Relaxed structures from a DFT study of these cases:
- Sc in place of one Si atom in the top plane of the Si-terminated NbSi2(10-12) surface
- Sc in place of one Si atom 0.4 Å below the Si-terminated NbSi2(10-12) surface
- Sc in place of one Si atom 1.9 Å below the Si-terminated NbSi2(10-12) surface
- Sc in place of one Si atom 4.1 Å below the Si-terminated NbSi2(10-12) surface

They can include metastable forms, forms that only their symmetry keeps from distorting, and reference structures, such as a clean host or a free molecule. Many lattices were held, and may come from another functional. Learned potentials proposed many of the starting structures, and made any amorphous part.

A slab (24 Nb, 1 Sc and 51 Si atoms), relaxed in rev-vdW-DF2 with the first 24 atoms held:
76
Lattice="9.6135 0 0 0 10.6258 0 0 0 23.9" pbc="T T F"
Si 1.15 6.619 5.537
Si 5.957 6.619 5.537
Si 3.553 10.208 5.5
Si 8.36 10.208 5.5
Si 2.403 2.51 5.987
Si 7.21 2.51 5.987
Si 3.657 5.579 6.362
Si 8.464 5.579 6.362
Nb 1.202 9.098 6.381
Nb 6.008 9.098 6.381
Nb 0 1.47 6.812
Nb 4.807 1.47 6.812
Nb 1.202 4.468 7.243
Nb 6.008 4.468 7.243
Si 3.657 7.987 7.262
Si 8.464 7.987 7.262
Si 2.403 0.43 7.637
Si 7.21 0.43 7.637
Si 3.553 3.358 8.124
Si 8.36 3.358 8.124
Si 1.15 6.947 8.087
Si 5.957 6.947 8.087
Si 0 9.874 8.573
Si 4.807 9.874 8.573
Si 1.253 2.303 8.928
Si 6.06 2.301 8.926
Nb 3.592 5.834 8.976
Nb 8.399 5.832 8.977
Nb 2.39 8.823 9.415
Nb 7.198 8.822 9.413
Nb 3.603 1.199 9.841
Nb 8.409 1.198 9.832
Si 1.239 4.714 9.825
Si 6.052 4.711 9.827
Si 4.797 7.799 10.222
Si 9.6 7.8 10.222
Si 1.137 0.088 10.729
Si 5.94 0.084 10.728
Si 3.558 3.692 10.685
Si 8.36 3.691 10.703
Si 2.379 6.619 11.158
Si 7.19 6.612 11.165
Nb 1.204 2.58 11.541
Nb 6.013 2.576 11.537
Si 3.648 9.699 11.563
Si 8.451 9.686 11.565
Nb 4.807 5.611 11.964
Nb 9.611 5.609 11.973
Si 8.475 1.463 12.427
Nb 1.169 8.567 12.421
Nb 5.976 8.561 12.433
Si 3.673 1.493 12.456
Si 2.388 4.544 12.771
Si 7.177 4.542 12.832
Si 1.184 0.403 13.34
Si 3.54 7.474 13.257
Si 8.315 7.456 13.288
Si 5.968 0.4 13.357
Si 4.823 3.397 13.749
Si 0.01 3.334 13.779
Nb 3.576 9.943 14.147
Nb 8.384 9.93 14.141
Si 1.172 6.477 14.306
Si 5.977 6.362 14.376
Nb 7.238 2.326 14.478
Nb 2.418 2.356 14.53
Nb 3.524 5.318 14.91
Nb 8.435 5.301 14.937
Si 5.998 8.941 15.043
Si 1.198 8.982 15.051
Si 0.075 1.338 15.314
Si 4.877 1.367 15.347
Si 1.147 4.367 15.71
Si 3.785 7.747 15.655
Si 8.732 7.731 15.679
Sc 5.757 4.065 16.165

A slab (24 Nb, 1 Sc and 51 Si atoms), relaxed in rev-vdW-DF2 with the first 24 atoms held:
76
Lattice="9.6135 0 0 0 10.6258 0 0 0 23.9" pbc="T T F"
Si 1.15 6.619 5.537
Si 5.957 6.619 5.537
Si 3.553 10.208 5.5
Si 8.36 10.208 5.5
Si 2.403 2.51 5.987
Si 7.21 2.51 5.987
Si 3.657 5.579 6.362
Si 8.464 5.579 6.362
Nb 1.202 9.098 6.381
Nb 6.008 9.098 6.381
Nb 0 1.47 6.812
Nb 4.807 1.47 6.812
Nb 1.202 4.468 7.243
Nb 6.008 4.468 7.243
Si 3.657 7.987 7.262
Si 8.464 7.987 7.262
Si 2.403 0.43 7.637
Si 7.21 0.43 7.637
Si 3.553 3.358 8.124
Si 8.36 3.358 8.124
Si 1.15 6.947 8.087
Si 5.957 6.947 8.087
Si 0 9.874 8.573
Si 4.807 9.874 8.573
Si 1.251 2.303 8.929
Si 6.058 2.302 8.926
Nb 3.594 5.833 8.977
Nb 8.4 5.834 8.974
Nb 2.389 8.823 9.411
Nb 7.198 8.821 9.414
Nb 3.601 1.196 9.825
Nb 8.41 1.201 9.843
Si 1.243 4.712 9.827
Si 6.05 4.714 9.825
Si 4.792 7.8 10.219
Si 9.606 7.799 10.226
Si 1.14 0.089 10.742
Si 5.94 0.088 10.725
Si 3.553 3.691 10.694
Si 8.36 3.69 10.695
Si 2.374 6.625 11.158
Si 7.195 6.614 11.156
Nb 1.205 2.581 11.542
Nb 6.015 2.58 11.541
Si 3.641 9.684 11.564
Si 8.459 9.684 11.561
Nb 0.002 5.592 11.985
Nb 4.807 5.608 11.973
Si 3.658 1.454 12.406
Nb 1.176 8.578 12.425
Nb 5.984 8.56 12.41
Si 8.468 1.458 12.463
Si 2.382 4.571 12.791
Si 7.197 4.563 12.789
Si 5.955 0.388 13.337
Si 8.342 7.449 13.271
Si 3.519 7.468 13.274
Si 1.121 0.417 13.433
Si 9.606 3.31 13.752
Si 4.795 3.353 13.763
Nb 3.553 9.939 14.149
Nb 8.328 9.912 14.128
Si 1.169 6.464 14.333
Si 5.987 6.477 14.301
Nb 2.46 2.383 14.451
Nb 7.155 2.369 14.464
Nb 3.594 5.308 14.942
Nb 8.404 5.253 14.968
Si 5.984 8.958 15.041
Si 1.139 9.072 15.063
Si 4.854 1.359 15.302
Si 1.188 4.305 15.709
Si 5.95 4.389 15.693
Si 3.874 7.742 15.671
Si 8.624 7.718 15.662
Sc 0.121 1.445 15.805

A slab (24 Nb, 1 Sc and 51 Si atoms), relaxed in rev-vdW-DF2 with the first 24 atoms held:
76
Lattice="9.6135 0 0 0 10.6258 0 0 0 23.9" pbc="T T F"
Si 1.15 6.619 5.537
Si 5.957 6.619 5.537
Si 3.553 10.208 5.5
Si 8.36 10.208 5.5
Si 2.403 2.51 5.987
Si 7.21 2.51 5.987
Si 3.657 5.579 6.362
Si 8.464 5.579 6.362
Nb 1.202 9.098 6.381
Nb 6.008 9.098 6.381
Nb 0 1.47 6.812
Nb 4.807 1.47 6.812
Nb 1.202 4.468 7.243
Nb 6.008 4.468 7.243
Si 3.657 7.987 7.262
Si 8.464 7.987 7.262
Si 2.403 0.43 7.637
Si 7.21 0.43 7.637
Si 3.553 3.358 8.124
Si 8.36 3.358 8.124
Si 1.15 6.947 8.087
Si 5.957 6.947 8.087
Si 0 9.874 8.573
Si 4.807 9.874 8.573
Si 1.254 2.309 8.932
Si 6.062 2.301 8.901
Nb 3.597 5.831 8.985
Nb 8.408 5.834 8.978
Nb 2.39 8.826 9.414
Nb 7.198 8.824 9.417
Nb 3.6 1.193 9.813
Nb 8.402 1.202 9.839
Si 1.247 4.719 9.836
Si 6.062 4.715 9.823
Si 4.805 7.803 10.244
Si 9.599 7.802 10.224
Si 1.123 0.091 10.719
Si 5.932 0.069 10.719
Si 3.59 3.665 10.747
Si 8.372 3.702 10.691
Si 2.373 6.615 11.164
Si 7.196 6.639 11.171
Nb 6.053 2.542 11.457
Nb 1.195 2.592 11.553
Si 3.639 9.689 11.566
Si 8.452 9.692 11.561
Nb 4.801 5.666 11.92
Nb 0.003 5.598 12.002
Si 3.59 1.453 12.388
Nb 1.167 8.564 12.413
Si 8.47 1.489 12.46
Nb 5.978 8.589 12.493
Si 7.18 4.534 12.797
Si 2.424 4.546 12.888
Si 1.151 0.387 13.316
Si 5.977 0.518 13.289
Si 3.497 7.459 13.311
Si 8.304 7.461 13.322
Si 0.007 3.358 13.789
Sc 4.829 3.369 13.816
Nb 8.379 9.933 14.132
Nb 3.546 9.962 14.128
Si 5.972 6.378 14.234
Si 1.189 6.488 14.325
Nb 2.366 2.262 14.572
Nb 7.304 2.336 14.643
Nb 8.408 5.312 14.971
Nb 3.597 5.43 15.102
Si 1.23 9.01 15.05
Si 5.993 9.424 15.172
Si 0.035 1.338 15.321
Si 4.941 1.168 15.456
Si 4.178 7.834 15.629
Si 1.167 4.379 15.702
Si 8.831 7.756 15.692
Si 6.065 4.563 15.898

A slab (24 Nb, 1 Sc and 51 Si atoms), relaxed in rev-vdW-DF2 with the first 24 atoms held:
76
Lattice="9.6135 0 0 0 10.6258 0 0 0 23.9" pbc="T T F"
Si 1.15 6.619 5.537
Si 5.957 6.619 5.537
Si 3.553 10.208 5.5
Si 8.36 10.208 5.5
Si 2.403 2.51 5.987
Si 7.21 2.51 5.987
Si 3.657 5.579 6.362
Si 8.464 5.579 6.362
Nb 1.202 9.098 6.381
Nb 6.008 9.098 6.381
Nb 0 1.47 6.812
Nb 4.807 1.47 6.812
Nb 1.202 4.468 7.243
Nb 6.008 4.468 7.243
Si 3.657 7.987 7.262
Si 8.464 7.987 7.262
Si 2.403 0.43 7.637
Si 7.21 0.43 7.637
Si 3.553 3.358 8.124
Si 8.36 3.358 8.124
Si 1.15 6.947 8.087
Si 5.957 6.947 8.087
Si 0 9.874 8.573
Si 4.807 9.874 8.573
Si 1.254 2.308 8.935
Si 6.058 2.31 8.94
Nb 3.595 5.827 8.969
Nb 8.395 5.824 8.964
Nb 7.163 8.806 9.307
Nb 2.403 8.83 9.401
Nb 3.602 1.196 9.843
Nb 8.402 1.265 9.83
Si 1.241 4.711 9.836
Si 6.059 4.73 9.834
Si 0.025 7.764 10.194
Si 4.799 7.804 10.219
Si 1.177 0.116 10.714
Si 5.967 0.073 10.727
Si 3.564 3.699 10.707
Si 8.362 3.731 10.721
Si 2.396 6.599 11.133
Si 7.217 6.707 11.149
Nb 1.221 2.605 11.565
Nb 6.019 2.6 11.565
Si 3.648 9.703 11.554
Sc 8.412 9.665 11.657
Nb 0.004 5.643 11.996
Nb 4.822 5.619 11.986
Si 3.675 1.483 12.447
Nb 1.249 8.515 12.441
Si 8.447 1.596 12.484
Nb 5.888 8.537 12.498
Si 2.393 4.566 12.806
Si 7.189 4.587 12.819
Si 3.51 7.45 13.296
Si 1.118 0.346 13.4
Si 6.074 0.384 13.361
Si 8.33 7.521 13.369
Si 4.802 3.358 13.805
Si 9.608 3.368 13.808
Nb 3.561 9.941 14.128
Si 1.182 6.485 14.344
Si 5.982 6.485 14.338
Nb 2.391 2.357 14.488
Nb 8.38 9.974 14.453
Nb 7.19 2.407 14.562
Nb 3.593 5.313 14.955
Nb 8.414 5.33 14.959
Si 1.246 8.935 15.094
Si 5.955 9.008 15.14
Si 4.862 1.307 15.28
Si 0.053 1.403 15.361
Si 1.187 4.401 15.706
Si 5.967 4.431 15.721
Si 3.896 7.766 15.695
Si 8.711 7.729 15.78
